{"compound": "ordered In0.8Ga0.2P0.8Sb0.2", "space_group": "Imm2", "method": "DFT-HSE06", "calculated bandgap [eV]": 0.84}
{"compound": "tungsten boride (W4B3)", "space_group": "C2/m", "system": "(110) facet, 11.8 Å film", "method": "WC", "calculated bandgap [eV]": 0.00}
{"compound": "ScBiSb2S3Te3", "space_group": "Pm", "method": "sX-LDA", "calculated bandgap [eV]": 0.61}
{"compound": "strontium oxide (SrO3)", "space_group": "Aea2", "method": "DFT-HSE06", "calculated bandgap [eV]": 4.43}
{"compound": "Sc4SiTe3", "space_group": "I4/mmm", "system": "(100) facet, 14.2 Å film", "method": "DFT-HSE06", "calculated bandgap [eV]": 0.00}
{"compound": "indium tin selenide (InSn2Se4)", "space_group": "I-42d", "system": "(110) facet, 7.0 Å film", "method": "DFT-PBEsol", "calculated bandgap [eV]": 0.00}
{"compound": "pyrite-type SiN2", "system": "(001) facet, 4.4 Å film", "method": "WC", "calculated bandgap [eV]": 2.92}
{"compound": "ordered Sn0.25Ge0.75", "space_group": "Cmcm", "system": "(001) facet, 6.3 Å film, hydrogen-capped", "method": "DFT-HSE06", "calculated bandgap [eV]": 1.70}
{"compound": "Ba2Cu6P3", "space_group": "P-62m", "system": "(10-10) surface, 20.0 Å film", "method": "r2SCAN+SOC", "calculated bandgap [eV]": 0.00}
{"compound": "Rb5H3Cl2", "space_group": "C2/m", "method": "DFT-HSE06", "calculated bandgap [eV]": 4.10}
{"compound": "lanthanum zirconium telluride (LaZrTe3)", "space_group": "C2/m", "system": "(110) facet, 7.8 Å film", "method": "HSE12s", "calculated bandgap [eV]": 0.34}
{"compound": "iron cobalt silicide (Fe4CoSi)", "system": "(101) surface slab, about 11 Å thick (on the ordered crystal's own axes), with Mn for the outermost Fe", "method": "DFT-HSE06", "calculated bandgap [eV]": 0.00}